According to HSE06 on r2SCAN geometries, an O atom (bonded to 1 Ga and 2 Zn; 3.00 Å from the defect) at interstitial H (charge -1; as a hydroxyl; nearest metals Zn at 2.3 Å, Zn at 2.5 Å, Zn at 2.6 Å, In at 2.7 Å and Ga at 3.3 Å) in a-InGaZnO$_{4}$ (remark: such values missed their lab check; a learned potential made the glass; it may ionize in a larger cell; metals trap two of the electrons, and in HSE06 such forms are almost never as stable as charge +1) has a ¹⁷O quadrupole coupling constant (C_Q) of 5.27 MHz.

According to HSE06 on r2SCAN geometries, an O atom (bonded to 3 In and 1 Zn; 3.47 Å from the defect) at interstitial H (charge +1; as a hydroxyl; nearest metals In at 2.3 Å, In at 2.5 Å, In at 2.6 Å, Ga at 2.6 Å and In at 3.2 Å) in amorphous In-Ga-Zn oxide (In:Ga:Zn = 5:1:3) (remark: such values missed their lab check; a learned potential made the glass; the sign means little, as η is near 1) has a ¹⁷O quadrupole coupling constant (C_Q) of 1.73 MHz.